First-principles data

hybrid DFT (HSE06) gives a (0 1 0) slab of imiterite (Ag2HgS2) (3.9 Å thick) a γ_surf of 0.42 J/m².
optPBE-vdW gives the (100) surface of BaCoRhGe2 [I-4m2] (4.1 Å film) (remark: doubtful: it includes the strain energy of another functional's geometry) a γ_surf of 1.18 J/m².